DFT results

diffusive transport of magnesium along the Σ3[11̄0](112) symmetric tilt GB in copper (fcc) by DFT-PBEsol (remark: the same calculation in r2SCAN missed its lab check) → segregation energy from the Cu lattice interior, most stable bulk site as reference (negative = stable segregation) -0.32 eV
Zn migration along the coincidence-lattice interface of Cu(111) with Si-terminated 3C-SiC(111), commensurate 13:9 interface supercell, rotated 13.9°, SiC strained -1.4%/-1.4% by RPBE (remark: the same calculation in r2SCAN missed its lab check; an idealized interface) → segregation energy from the Cu lattice interior, most stable bulk site as reference (negative = stable segregation) -0.02 eV